First-principles data

Compound & Space group & Case & Functional & Strain energy per atom [meV/atom] & Mean in-plane stress (negative in compression) [GPa] \\
\hline
B2 ScAl & Pm-3m & +2.4% biaxial strain in the (001) plane & PET-OMAD-S (machine-learned potential) & 4.722 & 1.779 \\